Hf3ON in R3m, #160, in the Hf3CN lattice; PBEsol; mean density of states in a window of roughly ±0.2 eV centred on EF: 0.386 states/eV per atom; direction-averaged Drude plasma frequency: 4.774 eV; bare in-plane plasma frequency ωp,ab: 3.874 eV; intraband plasma energy for polarisation parallel to the c axis: 6.192 eV; ρ0λ averaged over transport directions: 13.23 10⁻¹⁶ Ω m²; (ρλ)_ab: 19.20 10⁻¹⁶ Ω m²
Nb8Ag in I4/mmm, #139; PBEsol (remark: without LO-TO splitting); ω_max(Γ): 227 cm-1
Ba3Ti2S6 in I4/mmm, +1% biaxial strain in the (001) plane; PBEsol; atomic volume: 24.9 Å^3/atom
Hf2MgN in Cmcm, #63, in the Hf2ZnN lattice; PET-OMat-S (machine-learned potential) (remark: without LO-TO splitting); ω_max(Γ): 565 cm-1